Simulation summary

Within r²SCAN+D4, the neutral point defect S_{Te} in monoclinic In₂STe₂ [Cm] (35-atom cell, from the pure elements) (remark: doubtful: it includes the strain energy of another functional's geometry) is found to have a formation energy of -0.4 eV.

Within PBEsol, the neutral point defect Va_{Ca} in monoclinic GaCaI₃ [C2/m] (30-atom cell, from the pure elements) is found to have a formation energy of 4.6 eV.